PBEsol gives MnFePtPd₉ [P3m1, no. 156] (cell parameters taken from MnFePtNi₉) an average nearest-neighbor distance ⟨dNN⟩ of 2.475 Å and a ⟨dNN⟩ (Pd site, 12-fold coordination) of 2.502 Å.
PBEsol gives ordered Ga₀.₅Al₀.₅P [R3m, no. 160] (cell parameters taken from GaAlAs₂) an average nearest-neighbor distance ⟨dNN⟩ of 2.456 Å and a ⟨dNN⟩ (P site, 4-fold coordination) of 2.457 Å.
rev-vdW-DF2 gives Nb₃MoSe₈ [Pmm2, no. 25] ((010)-plane biaxial strain: +3%, cell clamped out of plane) an average nearest-neighbor distance ⟨dNN⟩ of 2.604 Å, a minimum first-shell distance around Mo of 2.577 Å and a distance from Mo to its farthest first-shell neighbor of 2.586 Å.
PBEsol gives K₂PdC₂ [P-3m1, no. 164] (cell parameters taken from Rb₂PdC₂) an average nearest-neighbor distance ⟨dNN⟩ of 2.156 Å and a ⟨dNN⟩ (K site, 12-fold coordination) of 3.492 Å.
r²SCAN predicts that Cd3SeTe2 [C222] (-4.5% biaxial strain in the (100) plane, other dimensions held) has an average nearest-neighbor distance ⟨dNN⟩ of 2.697 Å, a minimum first-shell distance around Se of 2.638 Å and a distance from Se to its farthest first-shell neighbor of 2.638 Å.
PBEsol predicts that TiAu2 [I4/mmm] (on the lattice of ScAu2) has an average nearest-neighbor distance ⟨dNN⟩ of 2.864 Å and a ⟨dNN⟩ (Ti site, 10-fold coordination) of 2.874 Å.
PBE gives Si₆C₅Ge [Cm, no. 8] (under +3% shear between [100] and [010]) an average nearest-neighbor distance ⟨dNN⟩ of 1.930 Å, a minimum first-shell distance around Si of 1.859 Å and a distance from Si to its farthest first-shell neighbor of 2.029 Å.
PBEsol gives a two-dimensional (2D) nanosheet of ReSSe an average nearest-neighbor distance ⟨dNN⟩ of 2.431 Å, a thickness between the outermost atoms of 3.439 Å, a lattice constant a of 3.067 Å and a ⟨dNN⟩ (Re site, 6-fold coordination) of 2.471 Å.
PBEsol predicts that TeSe₅ [P1, no. 1] (-3% strain along [001], no Poisson relaxation) has an average nearest-neighbor distance ⟨dNN⟩ of 2.488 Å, a minimum first-shell distance around Se of 2.445 Å and a distance from Se to its farthest first-shell neighbor of 2.643 Å.
PBE gives Ti₈C₅ [R-3m, no. 166] (+1.5% strain along [0001], no Poisson relaxation) an average nearest-neighbor distance ⟨dNN⟩ of 2.121 Å, a minimum first-shell distance around Ti of 2.111 Å and a distance from Ti to its farthest first-shell neighbor of 2.175 Å.
PBE+D3(BJ) gives ordered WSe₁.₅Te₀.₅ [Imm2, no. 44] ((010)-plane biaxial strain: -1.5%, cell clamped out of plane) an average nearest-neighbor distance ⟨dNN⟩ of 2.559 Å, a minimum first-shell distance around Se of 2.524 Å and a distance from Se to its farthest first-shell neighbor of 2.538 Å.
PBE+D3(BJ) gives BiAsSe₂Te [R3m, no. 160] (cell parameters taken from BiSbSe₂Te) an average nearest-neighbor distance ⟨dNN⟩ of 2.849 Å and a ⟨dNN⟩ (As site, 6-fold coordination) of 2.870 Å.
PBEsol gives ordered Sn₀.₅Si₀.₅O₂ [P2₁, no. 4] ((001)-plane biaxial strain: +3%, cell clamped out of plane) an average nearest-neighbor distance ⟨dNN⟩ of 1.678 Å, a minimum first-shell distance around Si of 1.616 Å and a distance from Si to its farthest first-shell neighbor of 1.640 Å.
PBEsol predicts that a two-dimensional (2D) nanosheet of manganese chloride (remark: not the ground state) has an average nearest-neighbor distance ⟨dNN⟩ of 2.509 Å, a thickness between the outermost atoms of 2.759 Å, a lattice constant a of 3.631 Å and a ⟨dNN⟩ (Mn site, 6-fold coordination) of 2.509 Å.
PBEsol predicts that Ge3Si2 [R3m] (+3% biaxial strain in the (100) plane, other dimensions held) has an average nearest-neighbor distance ⟨dNN⟩ of 2.442 Å, a minimum first-shell distance around Si of 2.416 Å and a distance from Si to its farthest first-shell neighbor of 2.473 Å.
PBEsol gives ordered Hg₀.₅Zn₀.₅Se [P2, no. 3] (cell parameters taken from HgZnS₂) an average nearest-neighbor distance ⟨dNN⟩ of 2.427 Å and a mean distance between the Se site and its first-shell neighbors of 2.490 Å.
PBE predicts that ZrNiSi₂ [P4/mmm, no. 123] (cell parameters taken from TiNiSi₂) has an average nearest-neighbor distance ⟨dNN⟩ of 2.600 Å and a ⟨dNN⟩ (Zr site, 12-fold coordination) of 2.632 Å.
r²SCAN predicts that rocksalt lithium chloride (uniaxial [111] strain of +1%) (remark: doubtful) has an average nearest-neighbor distance ⟨dNN⟩ of 2.564 Å, a minimum first-shell distance around Cl of 2.564 Å and a distance from Cl to its farthest first-shell neighbor of 2.564 Å.
PBE predicts that La₂MnAlO₆ [R-3, no. 148] (cell parameters taken from La₂MnFeO₆) has an average nearest-neighbor distance ⟨dNN⟩ of 2.048 Å and a ⟨dNN⟩ (Al site, 6-fold coordination) of 1.936 Å.
PBEsol predicts that Nb [Fm-3m] has an average nearest-neighbor distance ⟨dNN⟩ of 2.947 Å, a lattice constant a of 4.167 Å and a ⟨dNN⟩ (Nb site, 12-fold coordination) of 2.947 Å.
LDA predicts that PbSnSTe [Pmm2, no. 25] ((001)-plane biaxial strain: +1%, cell clamped out of plane) has an average nearest-neighbor distance ⟨dNN⟩ of 2.902 Å, a minimum first-shell distance around S of 2.725 Å and a distance from S to its farthest first-shell neighbor of 3.073 Å.
PBEsol predicts that a sheet of Hf2Se3Te (+1.6% biaxial strain in its plane) has an average nearest-neighbor distance ⟨dNN⟩ of 2.693 Å, a thickness between the outermost atoms of 3.354 Å, a minimum first-shell distance around Se of 2.647 Å and a distance from Se to its farthest first-shell neighbor of 2.675 Å.
PBEsol predicts that Ga₆P₂AsSb₃ [P3m1, no. 156] (under +3% shear between [0001] and [11-20]) has an average nearest-neighbor distance ⟨dNN⟩ of 2.469 Å, a minimum first-shell distance around Ga of 2.357 Å and a distance from Ga to its farthest first-shell neighbor of 2.655 Å.
PBEsol gives a two-dimensional (2D) nanosheet of germanium monoselenide (uniaxial strain of +4.8% parallel to the shortest primitive vector, no Poisson relaxation) an average nearest-neighbor distance ⟨dNN⟩ of 2.491 Å, a thickness between the outermost atoms of 2.613 Å, a minimum first-shell distance around Ge of 2.491 Å and a distance from Ge to its farthest first-shell neighbor of 2.717 Å.